Compound, Space group, Method, Im ε_inter at ħω = 3 eV, Im ε_inter at ħω = 5 eV
YSc₂S₃, Immm, r2SCAN meta-GGA, 1.4, 4.4
Hf3Ni4P4, Immm, r2SCAN meta-GGA, 13, 9.9